Relaxed structures from a DFT study of an Al vacancy near the interface of SiO2 on the polar faces of Al0.25Ga0.75N

They can include metastable forms and reference structures, such as a clean host or a free molecule. Learned potentials proposed many of the starting structures, and made any amorphous part.

A periodic cell (Al19Ga59H6N75O73Si33, charge +2, net moment 1 μB), relaxed in r2SCAN:
265
Lattice="11.4786 0 0 -0.4415 11.4701 0 0.8757 -0.6175 24.9292" pbc="T T T"
N 8.432 7.12 0.493
N 2.246 8.788 0.473
N 4.558 11.006 0.607
N 9.343 4.1 0.703
N 3.234 5.662 0.73
N 0.104 6.394 0.711
N 5.357 7.873 0.701
N 6.178 4.836 0.773
N 1.811 0.357 0.894
N 7.161 1.845 0.899
N 0.967 3.333 0.868
N 10.687 9.499 0.864
N 7.716 10.269 0.869
N 10.309 1.077 0.955
N 4.063 2.634 0.983
Ga 10.228 7.649 1.235
Ga 4.033 9.242 1.229
Ga 3.674 0.784 1.325
Ga 11.095 4.645 1.342
Ga 7.968 5.35 1.255
Ga 1.862 6.978 1.272
Ga 7.154 8.454 1.309
Al 0.985 10.005 1.285
Ga 6.723 0.024 1.364
Ga 8.95 2.334 1.419
Ga 2.719 3.918 1.43
Al 4.955 6.116 1.388
Al 9.422 10.795 1.446
Al 0.528 1.596 1.48
Ga 5.841 3.109 1.514
N 10.208 7.646 3.231
N 4.036 9.154 3.243
N 1.03 9.91 3.217
N 6.7 0.013 3.328
N 3.651 0.779 3.317
N 11.103 4.617 3.302
N 7.964 5.374 3.26
N 4.933 6.147 3.298
N 1.903 6.941 3.273
N 7.089 8.41 3.276
N 9.382 10.721 3.329
N 0.558 1.57 3.352
N 8.905 2.329 3.377
N 5.831 3.131 3.436
N 2.733 3.924 3.373
Ga 1.875 0.246 3.892
Ga 10.257 1.046 3.941
Ga 9.324 4.138 3.922
Al 6.244 4.901 3.921
Al 3.186 5.67 3.91
Ga 0.099 6.406 3.878
Ga 8.448 7.145 3.886
Al 5.348 7.915 3.872
Al 2.31 8.687 3.887
Ga 10.718 9.425 3.87
Ga 7.597 10.202 3.906
Ga 4.497 10.942 3.93
Ga 7.133 1.8 3.966
Ga 4.039 2.581 3.955
Ga 0.964 3.363 3.958
N 6.239 4.881 5.833
N 3.147 5.66 5.82
N 5.327 7.939 5.806
N 2.326 8.651 5.825
N 10.708 9.417 5.841
N 1.853 0.237 5.858
N 10.248 1.016 5.897
N 7.106 1.752 5.916
N 4.018 2.566 5.915
N 0.921 3.354 5.904
N 9.364 4.126 5.89
N 0.117 6.356 5.877
N 8.452 7.152 5.861
N 7.559 10.226 5.882
N 4.514 10.914 5.922
Ga 8.899 2.304 6.432
Al 1.863 6.899 6.427
Ga 10.238 7.643 6.448
Ga 7.102 8.423 6.447
Al 6.69 -0.005 6.463
Ga 3.609 0.754 6.484
Ga 0.549 1.535 6.483
Ga 5.803 3.089 6.481
Ga 2.694 3.881 6.494
Al 11.108 4.599 6.456
Ga 7.993 5.367 6.491
Ga 4.909 6.144 6.49
Al 4.041 9.16 6.47
Ga 0.991 9.923 6.487
Ga 9.367 10.68 6.454
N 1.88 6.872 8.324
N 6.692 -0.004 8.372
N 8.888 2.278 8.366
N 11.092 4.547 8.361
N 10.21 7.639 8.428
N 7.064 8.389 8.428
N 4.068 9.117 8.434
N 9.377 10.643 8.436
N 3.567 0.779 8.459
N 0.578 1.478 8.452
N 5.758 3.107 8.458
N 2.707 3.838 8.459
N 7.928 5.335 8.487
N 4.941 6.123 8.495
N 0.998 9.954 8.487
Ga 10.235 1.013 8.932
Ga 0.114 6.345 8.903
Ga 7.118 1.8 8.994
Al 4.004 2.57 8.963
Ga 9.317 4.048 8.964
Ga 8.424 7.143 9.004
Al 5.356 7.876 9.05
Ga 7.571 10.179 8.974
Ga 4.477 10.939 8.972
Al 1.858 0.236 9.078
Ga 0.94 3.287 9.084
Al 6.186 4.836 9.088
Ga 3.148 5.614 9.141
Ga 2.293 8.61 9.083
Ga 10.727 9.386 9.081
N 10.21 1.014 10.847
N 3.961 2.61 10.823
N 0.131 6.314 10.796
N 7.186 1.817 10.942
N 9.27 3.975 10.94
N 4.559 11.183 10.918
N 1.849 0.246 11.034
N 8.42 7.125 11.023
N 5.54 7.718 10.984
N 1.996 8.428 11.011
N 7.629 10.184 10.951
N 0.832 3.226 11.104
N 6.196 4.806 11.089
N 3.102 5.61 11.146
N 10.726 9.333 11.22
Ga 8.01 5.297 11.416
Ga 9.422 10.705 11.359
Ga 3.61 0.876 11.479
Ga 10.995 4.608 11.456
Ga 10.252 7.436 11.534
Ga 6.772 0.052 11.561
Al 0.429 1.408 11.611
Al 8.921 2.222 11.56
Ga 5.732 2.952 11.567
Ga 7.18 8.47 11.632
Ga 2.647 3.775 11.747
Al 1.698 6.695 11.778
Ga 1.093 9.937 11.85
Ga 4.858 6.076 11.86
O 10.059 5.857 12.836
O 5.182 2.003 13.075
O 11.5 0.691 13.156
O 6.979 -0.134 13.31
O 9.21 2.035 13.252
H 2.679 3.565 13.263
O 1.036 6.324 13.386
O 1.829 9.847 13.497
O 7.519 8.889 13.572
O 5.124 6.176 13.666
Si 10.205 1.057 14.067
Si 11.133 5.875 14.106
H 7.305 8.194 14.216
Si 7.428 10.492 14.293
O 8.949 11.081 14.342
O 6.652 3.569 14.534
O 3.461 7.961 14.489
Si 5.456 2.423 14.621
O 11.008 4.394 14.745
Si 2.797 9.435 14.711
O 4.016 10.522 14.784
Si 4.22 6.604 14.957
O 4.087 3.014 15.202
O 10.544 6.934 15.169
O 3.114 5.449 15.291
O 10.755 1.791 15.388
O 8.096 5.825 15.438
O 5.857 1.175 15.568
O 6.559 10.285 15.624
O 1.527 3.214 15.684
Si 11.403 3.216 15.823
Si 7.369 4.351 15.774
Si 5.117 11.069 15.842
Si 2.965 3.934 15.874
Si 9.227 6.845 16.117
O 2.052 9.41 16.127
O 5.147 6.865 16.306
O 8.776 8.409 16.324
O 8.439 3.33 16.401
O 11.041 9.786 16.668
O 6.18 4.574 16.847
O 10.809 3.447 17.326
Si 1.016 9.442 17.341
Si 9.552 9.537 17.253
O 4.602 10.769 17.328
O 3.161 3.976 17.447
O 8.634 10.861 17.4
Si 5.74 5.968 17.561
O 9.619 6.292 17.57
Si 9.258 3.176 17.805
O 0.994 7.99 18.084
O 7.105 6.484 18.303
O 1.464 10.607 18.388
O 9.009 1.74 18.485
Si 8.513 0.214 18.71
O 4.627 5.72 18.697
O 8.685 4.291 18.843
Si 3.31 4.765 18.827
Si 8.574 5.91 18.766
O 9.837 9.054 18.775
Si 5.357 -0.289 18.873
O 6.926 0.1 18.878
O 2.021 5.699 19.105
O 4.536 1.072 19.191
Si 1.453 7.182 19.425
O 4.511 9.906 19.818
Si 1.705 -0.251 19.887
O 3.503 3.573 19.887
O 2.096 1.321 20.002
O 9.13 -0.459 20.055
O 2.666 8.018 20.073
Si 9.914 9.963 20.135
Si 3.59 1.982 20.156
O 9.023 6.552 20.157
O 11.217 10.905 20.297
O 11.657 6.992 20.425
Si 3.346 9.295 20.794
O 2.239 10.472 20.942
Si 10.189 7.215 21.066
O 9.901 8.805 21.257
O 4.273 1.937 21.613
O 5.771 -0.245 22.09
O 3.667 8.768 22.313
O 10.041 6.488 22.536
Si 5.192 1.139 22.646
O 5.324 4.185 23.228
O 1.59 7.25 23.212
O 6.123 8.601 23.181
O 11.412 4.268 23.298
O 10.153 1.88 23.392
O 8.732 4.083 23.404
O 2.708 4.628 23.354
O 7.34 6.216 23.399
O 1.497 0.833 23.521
O 6.377 1.906 23.455
O 4.604 6.587 23.55
Ga 5.959 10.339 23.531
O 8.681 8.293 23.59
Si 2.686 8.352 23.564
O 7.707 10.875 23.593
Ga 6.971 3.687 23.75
Ga 1.161 5.531 23.676
Si 8.899 6.705 23.672
O 1.906 9.794 23.727
O 10.284 10.304 23.653
O 4.085 0.556 23.766
Si 10.159 3.425 23.808
Si 4.153 5.036 23.849
Si 6.09 7.194 23.846
Ga 11.227 0.55 23.894
Si 8.806 9.817 24.022
Si 2.653 -0.119 24.056
H 7.994 1.201 24.801
H 1.872 2.693 24.771
H 11.51 8.982 24.772
H 5.051 2.057 24.899

A periodic cell (Al19Ga59H6N75O73Si33, charge +1), relaxed in r2SCAN:
265
Lattice="11.4786 0 0 -0.4415 11.4701 0 0.8757 -0.6175 24.9292" pbc="T T T"
N 8.435 7.143 0.488
N 2.242 8.809 0.461
N 4.561 11.026 0.595
N 9.34 4.125 0.698
N 3.231 5.684 0.725
N 0.098 6.418 0.707
N 5.36 7.892 0.692
N 6.177 4.86 0.761
N 1.808 0.382 0.884
N 10.307 1.097 0.947
N 7.16 1.871 0.884
N 0.963 3.359 0.863
N 10.685 9.524 0.858
N 7.722 10.286 0.852
N 4.06 2.664 0.964
Ga 10.227 7.675 1.241
Ga 4.032 9.262 1.22
Ga 6.729 0.046 1.348
Ga 3.675 0.812 1.307
Ga 11.091 4.671 1.345
Ga 7.966 5.375 1.256
Ga 1.857 6.999 1.269
Ga 7.156 8.475 1.306
Al 0.983 10.03 1.281
Ga 8.949 2.359 1.416
Ga 2.715 3.942 1.432
Al 4.952 6.137 1.384
Al 9.421 10.816 1.448
Al 0.526 1.621 1.476
Ga 5.838 3.134 1.505
N 10.205 7.678 3.232
N 4.034 9.181 3.23
N 1.026 9.939 3.208
N 6.707 0.043 3.304
N 3.648 0.815 3.289
N 0.555 1.602 3.345
N 11.099 4.653 3.299
N 7.959 5.409 3.258
N 4.928 6.172 3.291
N 1.898 6.966 3.263
N 7.087 8.437 3.266
N 9.378 10.748 3.327
N 8.904 2.365 3.368
N 5.828 3.164 3.421
N 2.729 3.954 3.371
Ga 1.877 0.277 3.884
Ga 10.253 1.077 3.938
Ga 9.321 4.175 3.929
Al 6.24 4.931 3.926
Al 3.18 5.701 3.915
Ga 0.096 6.44 3.891
Ga 8.445 7.18 3.899
Al 5.347 7.94 3.865
Al 2.304 8.711 3.877
Ga 10.716 9.456 3.88
Ga 7.59 10.227 3.911
Ga 4.498 10.983 3.903
Ga 7.129 1.832 3.957
Ga 4.039 2.61 3.954
Ga 0.955 3.396 3.961
N 1.856 0.271 5.84
N 6.234 4.918 5.835
N 3.135 5.693 5.826
N 5.325 7.963 5.791
N 2.319 8.675 5.805
N 10.707 9.455 5.847
N 10.24 1.053 5.885
N 7.101 1.791 5.894
N 4.02 2.599 5.904
N 0.906 3.396 5.902
N 9.362 4.177 5.889
N 0.113 6.401 5.883
N 8.447 7.198 5.87
N 7.547 10.249 5.882
N 4.517 10.967 5.865
Ga 8.888 2.35 6.417
Al 4.044 9.222 6.41
Al 6.682 0.036 6.458
Ga 3.615 0.783 6.492
Ga 0.549 1.568 6.47
Ga 5.804 3.124 6.495
Ga 2.689 3.903 6.491
Al 11.103 4.653 6.481
Ga 7.987 5.416 6.511
Ga 4.897 6.172 6.499
Al 1.856 6.932 6.454
Ga 10.233 7.683 6.482
Ga 7.085 8.448 6.474
Ga 1.001 9.959 6.478
Ga 9.355 10.716 6.455
N 6.695 0.045 8.343
N 8.875 2.337 8.333
N 4.075 9.214 8.294
N 3.567 0.812 8.443
N 0.574 1.51 8.424
N 2.693 3.837 8.441
N 11.088 4.628 8.385
N 1.874 6.904 8.373
N 9.36 10.688 8.424
N 5.764 3.154 8.465
N 7.921 5.402 8.49
N 4.91 6.149 8.525
N 10.198 7.701 8.451
N 7.008 8.398 8.487
N 1.036 9.986 8.482
Ga 10.221 1.078 8.877
Ga 7.125 1.829 9.019
Al 4.009 2.588 8.968
Ga 9.298 4.1 8.968
Ga 0.091 6.428 9.006
Al 5.235 7.948 8.978
Ga 2.372 8.68 9.005
Ga 7.531 10.209 8.96
Al 1.865 0.279 9.083
Ga 0.916 3.326 9.073
Al 6.196 4.885 9.117
Ga 8.42 7.194 9.085
Ga 10.755 9.456 9.079
Ga 4.5 10.99 9.053
Ga 3.115 5.573 9.169
N 10.202 1.113 10.786
N 3.982 2.589 10.812
N 4.294 7.732 10.81
N 9.247 4.012 10.897
N 0.146 6.458 10.913
N 3.074 7.984 10.868
N 7.602 10.219 10.908
N 4.542 11.003 10.949
N 1.845 0.362 11.024
N 7.21 1.836 10.954
N 0.779 3.275 11.063
N 6.211 4.881 11.115
N 8.482 7.163 11.088
N 10.778 9.539 11.08
N 3.03 5.386 11.191
Ga 9.377 10.813 11.181
Ga 3.716 0.79 11.374
Al 0.396 1.503 11.538
Ga 5.748 2.962 11.536
Ga 10.966 4.66 11.489
Ga 8.062 5.341 11.522
Ga 6.655 0.057 11.589
Al 8.924 2.269 11.568
Ga 2.613 3.599 11.77
Ga 10.377 7.668 11.784
Ga 4.75 5.944 11.901
Al 1.741 6.53 11.897
Ga 7.652 8.626 11.901
Ga 0.709 10.42 12.177
O 11.555 0.465 13.046
O 10.056 5.389 12.969
O 5.25 2.013 13.051
O 9.449 2.018 13.215
O 7.136 -0.026 13.306
H 2.524 3.222 13.258
H 10.338 8.063 13.264
O 1.831 9.585 13.315
O 1.045 6.08 13.447
O 7.603 8.923 13.633
O 5.02 6.048 13.687
Si 10.279 0.934 14.072
Si 11.128 5.66 14.182
Si 7.452 10.43 14.269
O 8.984 11.06 14.439
O 3.448 7.892 14.546
Si 5.499 2.404 14.594
O 6.749 3.485 14.569
Si 2.774 9.366 14.64
O 3.963 10.482 14.714
O 11.115 4.273 14.998
Si 4.188 6.521 15.009
O 4.153 3.089 15.12
O 10.56 6.784 15.193
O 10.961 1.619 15.351
O 3.039 5.414 15.379
O 8.128 5.706 15.498
O 5.766 1.144 15.563
O 6.523 10.295 15.59
O 1.64 3.036 15.839
Si 7.436 4.242 15.833
Si 5.077 11.027 15.785
Si 11.513 3.031 15.943
Si 3.02 3.875 15.914
O 1.959 9.441 16.017
Si 9.242 6.756 16.129
O 5.145 6.729 16.341
O 8.793 8.31 16.362
O 8.508 3.214 16.459
O 11.003 9.766 16.667
O 6.241 4.455 16.909
Si 0.993 9.428 17.292
Si 9.526 9.46 17.259
O 4.54 10.724 17.278
O 10.872 3.162 17.439
O 8.592 10.77 17.435
O 3.341 3.892 17.469
Si 5.785 5.861 17.591
O 9.663 6.206 17.591
Si 9.294 3.042 17.877
O 1.026 7.977 18.042
O 7.15 6.387 18.328
O 1.454 10.588 18.344
O 8.963 1.634 18.58
Si 8.459 0.106 18.741
Si 5.296 -0.327 18.818
Si 3.357 4.723 18.832
O 4.692 5.656 18.764
Si 8.625 5.822 18.782
O 9.849 8.981 18.779
O 6.869 0.02 18.869
O 8.76 4.203 18.889
O 2.051 5.664 19.001
O 4.497 1.05 19.146
Si 1.469 7.133 19.367
Si 1.667 -0.286 19.846
O 4.445 9.891 19.791
O 3.445 3.546 19.923
O 2.078 1.276 19.999
Si 3.567 1.948 20.138
O 2.675 7.945 20.061
Si 9.903 9.902 20.124
O 8.616 10.875 20.086
O 9.052 6.486 20.176
O 11.162 10.912 20.227
O 11.682 6.914 20.38
Si 3.304 9.254 20.768
O 2.155 10.391 20.909
Si 10.231 7.162 21.054
O 9.977 8.756 21.254
O 4.276 1.903 21.583
O 5.772 -0.254 22.084
O 3.648 8.762 22.295
O 10.071 6.479 22.549
Si 5.2 1.135 22.63
O 5.313 4.182 23.231
O 1.569 7.273 23.211
O 6.127 8.61 23.168
O 11.422 4.266 23.296
O 2.705 4.657 23.349
O 6.385 1.914 23.427
O 10.149 1.893 23.393
O 8.731 4.089 23.39
O 7.354 6.232 23.392
O 1.499 0.857 23.511
O 4.618 6.594 23.539
Ga 5.966 10.345 23.527
O 8.153 -0.583 23.583
O 8.698 8.309 23.564
Si 2.671 8.371 23.557
O 10.29 10.325 23.63
Ga 6.97 3.697 23.74
Ga 1.151 5.549 23.675
Si 8.914 6.724 23.665
O 1.905 9.819 23.715
O 4.089 0.57 23.757
Si 10.157 3.439 23.805
Si 4.152 5.051 23.847
Si 6.099 7.205 23.839
Ga 11.23 0.568 23.89
Si 2.652 -0.096 24.049
Si 8.815 9.832 24.007
H 7.997 1.23 24.787
H 1.867 2.723 24.767
H 11.506 9.003 24.766
H 5.039 2.096 24.88

A periodic cell (Al19Ga59H6N75O73Si33, charge -3), relaxed in r2SCAN:
265
Lattice="11.4786 0 0 -0.4415 11.4701 0 0.8757 -0.6175 24.9292" pbc="T T T"
N 2.322 8.833 0.438
N 8.51 7.171 0.485
N 4.647 11.057 0.577
N 9.43 4.148 0.653
N 6.261 4.888 0.721
N 3.318 5.708 0.707
N 0.184 6.438 0.691
N 5.436 7.931 0.677
N 7.253 1.899 0.843
N 1.058 3.387 0.828
N 10.782 9.562 0.828
N 7.81 10.33 0.834
N 1.908 0.412 0.854
N 10.402 1.127 0.904
N 4.157 2.683 0.926
Ga 10.321 7.71 1.237
Ga 4.118 9.297 1.24
Ga 3.773 0.841 1.332
Ga 11.179 4.692 1.341
Ga 8.056 5.393 1.251
Ga 1.944 7.027 1.279
Ga 7.237 8.515 1.321
Al 1.08 10.06 1.294
Ga 6.813 0.086 1.363
Ga 9.041 2.388 1.404
Ga 2.812 3.962 1.423
Al 5.044 6.169 1.38
Al 9.515 10.852 1.437
Al 0.62 1.653 1.457
Ga 5.933 3.163 1.487
N 8.073 5.439 3.21
N 2.008 7.019 3.242
N 10.314 7.72 3.192
N 7.19 8.481 3.247
N 4.142 9.227 3.216
N 1.141 9.98 3.195
N 6.8 0.09 3.29
N 3.764 0.852 3.284
N 0.659 1.646 3.307
N 9.012 2.404 3.33
N 2.841 3.995 3.338
N 11.206 4.688 3.269
N 5.043 6.219 3.263
N 9.487 10.797 3.291
N 5.942 3.205 3.382
Ga 1.982 0.33 3.887
Ga 10.36 1.121 3.946
Ga 9.429 4.21 3.938
Al 6.36 4.973 3.92
Al 3.298 5.747 3.914
Ga 0.2 6.481 3.89
Ga 8.554 7.212 3.891
Al 5.455 7.988 3.906
Al 2.428 8.762 3.913
Ga 10.814 9.498 3.878
Ga 7.7 10.276 3.918
Ga 7.244 1.879 3.97
Ga 4.16 2.662 3.958
Ga 1.069 3.437 3.96
Ga 4.608 11.01 3.959
N 1.975 0.346 5.808
N 6.392 4.964 5.78
N 3.259 5.758 5.778
N 0.233 6.447 5.837
N 8.584 7.223 5.803
N 5.449 8.035 5.791
N 2.46 8.745 5.823
N 10.812 9.508 5.805
N 7.673 10.325 5.83
N 10.365 1.113 5.861
N 7.239 1.851 5.882
N 4.16 2.668 5.875
N 1.039 3.446 5.873
N 9.496 4.213 5.865
N 4.641 11.006 5.906
Al 1.98 6.982 6.432
Al 6.829 0.093 6.469
Ga 3.734 0.86 6.481
Ga 0.662 1.628 6.491
Ga 9.025 2.403 6.469
Ga 5.949 3.207 6.517
Ga 2.827 3.984 6.489
Al 11.232 4.699 6.476
Ga 8.119 5.467 6.534
Ga 10.339 7.731 6.483
Ga 7.234 8.496 6.521
Ga 1.099 10.033 6.462
Ga 9.463 10.775 6.474
Ga 5.061 6.238 6.553
Al 4.21 9.239 6.603
N 6.85 0.126 8.337
N 1.981 6.965 8.313
N 3.677 0.957 8.408
N 0.7 1.585 8.418
N 9.039 2.397 8.376
N 2.818 3.922 8.408
N 11.237 4.663 8.353
N 5.068 6.007 8.388
N 10.373 7.735 8.407
N 7.397 8.523 8.351
N 1.067 10.124 8.397
N 9.5 10.803 8.396
N 5.94 3.179 8.453
N 8.094 5.429 8.472
N 4.116 9.366 8.492
Al 4.159 2.718 8.941
Ga 2.351 8.777 8.907
Ga 4.621 11.162 8.927
Ga 10.371 1.123 8.968
Ga 7.277 1.895 9.038
Ga 9.467 4.176 9.041
Ga 3.371 5.714 9.042
Ga 0.204 6.456 8.974
Ga 10.816 9.516 9.047
Ga 7.684 10.23 8.98
Al 1.994 0.368 9.071
Ga 1.081 3.384 9.07
Al 6.348 4.965 9.132
Ga 8.531 7.26 9.105
Al 4.353 9.13 10.681
N 4.138 2.7 10.777
N 10.367 1.125 10.876
N 0.275 6.479 10.9
N 2.495 8.7 10.86
N 7.762 10.262 10.915
N 4.652 11.025 10.893
N 2.04 0.363 11.02
N 7.324 1.888 10.987
N 1.045 3.281 11.02
N 9.505 4.087 10.954
N 3.282 5.706 11.037
N 8.64 7.217 11.049
N 10.922 9.547 11.029
N 6.375 4.896 11.112
Al 2.003 6.979 11.232
Ga 9.522 10.792 11.333
N 5.514 8.001 11.421
Ga 6.863 0.068 11.523
Ga 3.875 0.932 11.45
Ga 11.274 4.672 11.538
Al 0.602 1.502 11.624
Al 9.075 2.35 11.585
Ga 5.877 3.06 11.56
Ga 8.208 5.401 11.642
Ga 2.822 3.886 11.652
Ga 10.411 7.734 11.729
Ga 7.288 8.493 11.726
Ga 1.276 10.004 11.688
Ga 5.061 6.237 11.839
O 5.076 1.952 13.024
O 11.662 0.893 13.222
H 2.82 3.78 13.176
H 10.618 7.836 13.241
O 6.986 -0.081 13.302
O 9.314 2.091 13.284
O 11.389 5.103 13.302
O 8.68 5.227 13.39
O 1.763 9.71 13.436
O 7.698 8.922 13.486
O 4.936 5.928 13.692
Si 10.264 1.033 14.048
Si 7.487 10.379 14.115
Si 10.068 5.242 14.19
O 9.02 11.061 14.165
O 3.24 7.748 14.532
Si 5.168 2.276 14.615
Si 2.713 9.281 14.643
O 6.356 3.408 14.75
O 4.029 10.239 14.715
Si 4.071 6.41 14.944
O 3.713 2.784 15.138
O 10.058 6.571 15.17
O 10.118 4.052 15.288
O 2.911 5.309 15.322
O 6.636 10.309 15.535
O 5.544 1.024 15.56
O 10.653 1.509 15.556
O 1.124 3.299 15.737
Si 5.125 10.882 15.72
Si 2.664 3.797 15.828
O 7.679 5.63 15.871
Si 11.041 3 16.049
Si 7.057 4.112 16.025
O 1.933 9.394 16.067
Si 8.892 6.684 16.256
O 4.947 6.66 16.357
O 8.573 8.275 16.51
O 8.072 3.061 16.725
O 10.885 9.635 16.657
O 5.851 4.317 17.101
O 4.61 10.527 17.23
Si 0.892 9.339 17.264
Si 9.416 9.41 17.307
O 2.958 3.768 17.408
O 8.556 10.77 17.543
O 10.558 3.089 17.623
Si 5.504 5.804 17.64
O 9.386 6.187 17.73
O 0.927 7.885 18.021
Si 8.987 2.988 18.061
O 1.301 10.498 18.352
O 6.837 6.303 18.487
O 4.33 5.63 18.743
O 8.736 1.594 18.83
Si 3.083 4.591 18.763
O 9.793 8.954 18.83
Si 4.775 10.986 18.762
Si 8.348 0.034 18.854
Si 8.344 5.791 18.903
O 6.768 -0.135 18.973
O 4.38 0.891 19.035
O 1.765 5.498 19.029
O 8.489 4.177 19.069
Si 1.31 7.019 19.34
O 4.313 9.751 19.738
O 3.322 3.409 19.833
Si 1.575 -0.396 19.86
O 2.049 1.14 20.059
Si 3.535 1.827 20.068
O 2.55 7.771 20.056
Si 9.828 9.866 20.174
O 8.513 10.792 20.19
O 8.826 6.498 20.275
O 11.511 6.857 20.338
O 11.066 10.901 20.279
Si 3.198 9.094 20.722
O 2.03 10.205 20.886
Si 10.098 7.127 21.057
O 9.916 8.722 21.296
O 4.378 1.853 21.444
O 5.822 -0.287 22.066
O 3.653 8.659 22.227
Si 5.276 1.133 22.556
O 10.06 6.458 22.557
O 6.156 8.628 23.142
O 5.363 4.173 23.215
O 11.485 4.3 23.245
O 1.579 7.309 23.232
O 6.47 1.926 23.32
O 10.258 1.914 23.335
O 8.793 4.067 23.347
O 2.773 4.695 23.325
O 7.402 6.246 23.397
O 8.226 -0.569 23.541
O 1.58 0.861 23.469
O 4.692 6.6 23.524
Ga 6.037 10.365 23.532
O 8.729 8.331 23.58
Si 2.726 8.373 23.555
O 10.355 10.343 23.585
O 4.153 0.644 23.695
Ga 7.033 3.704 23.72
Ga 1.213 5.569 23.68
Si 8.95 6.748 23.698
O 2.031 9.855 23.67
Si 10.233 3.455 23.772
Si 4.223 5.065 23.844
Si 6.157 7.235 23.841
Ga 11.314 0.582 23.869
Si 2.748 -0.063 24.029
Si 8.886 9.86 24
H 8.095 1.244 24.748
H 1.962 2.759 24.733
H 11.611 9.035 24.737
H 5.112 2.095 24.842
